Crystal & Symmetry & Case & Method & Remark & Result \\
\hline
gaseous Ir(SiH3)(CO)2 & - & name: dicarbonyl(silyl)iridium & ωB97M-V//ωB97X-D3(BJ) & - & weight of the relaxed anion's excess-electron orbital outside the span of the occupied free-atom shells 9 %; root-mean-square (RMS) radius of the orbital occupied by the extra electron in the geometry-optimized anion 2.3 Å \\
SiH$_{3}$ on the bare cobalt (0001) surface & - & adsorbed without dissociation, 1.19/nm² & r2SCAN+rVV10 & - & deformation energy of the substrate 0.12 eV; adsorbate strain energy (distortion/interaction analysis) 0.76 eV; interaction energy of adsorbate and substrate frozen in their adsorbed geometries -4.24 eV; E$_{ads}$,nl (nonlocal dispersion part of the adsorption energy) -0.27 eV; zero-point energy change upon adsorption (ΔZPE) 0.05 eV; highest harmonic wavenumber of the adsorbate 2211 cm⁻¹ \\
the gas-phase reaction ZnCl2(NH3) → ZnCl2 + NH3 & - & - & a collision-limit estimate on ωB97M(2)//PBE0-D3(BJ) & not checked against measurements & upper bound on log10(k∞/s⁻¹) at 200 °C 6.0; upper bound on log10(k∞/s⁻¹) at 300 °C 7.6; upper bound on log10(k∞/s⁻¹) at 400 °C 8.7 \\
the reaction CH3CH2CH3* → CH3CH2CH2* + H* on Si-terminated TaSi2(10-12) & - & - & harmonic transition-state theory on RPBE//rev-vdW-DF2 & the reactant is unbound in this method, so this means little & 200 °C forward rate constant, log10(k/s⁻¹) -3.6; 300 °C forward rate constant, log10(k/s⁻¹) -1.0; 400 °C forward rate constant, log10(k/s⁻¹) 0.8 \\
pristine W(110) & - & reaction HfCl4 → HfCl3* + Cl* at a full inhibitor layer of ethanethiol (bound by EtSH → C2H5S* + ½ H2; 6.1 per nm²), 10 Pa gas pressure, 1.48 nm² cell & transition-state theory on rev-vdW-DF2//r2SCAN+rVV10 & not checked against measurements; a product has no bond to the surface, and might desorb; an unconfirmed saddle; other bonds change too; the inhibitors move aside, over an unknown barrier; with estimated vibrations & decadic logarithm of the reverse reaction rate constant, k in s⁻¹, at 250 °C 8.9 \\
CH$_{3}$CH$_{2}$CH$_{2}$C* dissociation to CH$_{3}$CH$_{2}$CHC* + H* over Si-terminated TiSi(210) (lattice constants b < c < a) & - & - & RPBE//rev-vdW-DF2 & not checked against measurements & ΔE$_{rxn}$ (species adsorbed separately) 0.46 eV \\
a-Al$_{2}$O$_{3}$ with an OH site density of 7.2 sites/nm² & - & reaction CH3O3S* + H2 → MeSO3H + H* at a full inhibitor layer of methanesulfonic acid (bound by MeSO3H + OH* → CH3SO3* + H2O; 3.6 per nm²), 10 Pa gas pressure, 1.11 nm² cell & transition-state theory on rev-vdW-DF2//r2SCAN+rVV10 & r2SCAN+rVV10 missed its lab check on layers' densities and losses; a lower path may exist; one patch of a glass that a learned potential made; the reference surface relaxed to a lower form; the slab has a lower form & E$_{a}$(from adsorbed state, 250 °C) in the Arrhenius rate law 2.06 eV; log10 of the forward rate constant from the adsorbed state (s⁻¹) at 250 °C -9.3; decadic logarithm of the reverse reaction rate constant, k in s⁻¹, at 250 °C 8.2; log10 of the reaction probability per surface collision at 250 °C -22.5 \\
delafossite CoPdO$_{2}$ & R$\bar{3}$m, no. 166 & after r2SCAN structural relaxation & LAK + Boltzmann transport with a constant mean free path & the same calculation in r2SCAN missed its lab check; the mean Hall coefficient's sign depends on the scattering that is assumed; so anisotropic that a polycrystal's value can lie far from the mean; numerically unsure, as it hardly conducts in one direction & weak-field ordinary Hall coefficient at 295 K with the magnetic field along the a axis -1.33 ×10⁻¹⁰ m³/C; ordinary part of the weak-field Hall coefficient at 295 K for H//c (R$_{H}$ < 0 if electron-like) -2.44 ×10⁻¹⁰ m³/C; low-field ordinary Hall constant at 295 K, averaged over field directions (positive if hole-like) -1.70 ×10⁻¹⁰ m³/C \\
splitting of the Si–H bond of the silicon-mimicking cluster SiH(SiH$_{3}$)$_{2}$-H by a water molecule with HF assisting in aqueous media & - & 3 extra explicit H2O, [etchant] = 1 M, direct, adduct-free alternative to the lowest pathway found & r2SCAN-D4/SMD//B3LYP-D4 & this method missed its lab check & Gibbs free energy of activation ΔG‡ at 25 °C for the greatest climb from the reactants or any previously reached minimum 120.0 kJ mol⁻¹ \\
gas-phase dissociative ionization e⁻ + InMe2(Me-amd) → InMe2 + Me-amd⁺ (rearranged) + 2 e⁻ & - & Me-amd: N,N'-dimethylacetamidinato & ωB97M-V//ωB97X-D3(BJ) & not checked against measurements & E$_{th}$ (thermochemical, 0 K) 11.82 eV \\
rock-salt YBi & Fm$\bar{3}$m, no. 225 & after r2SCAN structural relaxation & r2SCAN + Boltzmann transport with a constant relaxation time & this method missed its lab check on Hall coefficients for a constant mean free path; without dispersion, so weakly bound layers or chains may lie too far apart; the mean Hall coefficient's sign depends on the scattering that is assumed & low-field Hall coefficient R$_{0}$ at T = 295 K 18.2 ×10⁻¹⁰ m³/C \\
methylated a-SiO$_{2}$ slab modeling SiOCH, bearing 2.8 Si-CH$_{3}$ groups and 1.4 OH groups per nm² & - & full inhibitor layer of aniline (bound by aniline → C6H6N* + H*, opening a bond of the surface), 1.45 nm² periodic slab, molecular surface concentration 4.1 nm⁻² & HSE06-D3(BJ)//r2SCAN+rVV10 & r2SCAN+rVV10 missed its lab check on layers' densities and losses; one patch of a glass that a learned potential made; sensitive to the site; the layer with a gap isn't in its best packing; the slab may have a lower form; this layer may not form & reaction energy of re-inserting the least stable molecule into the layer -0.55 eV \\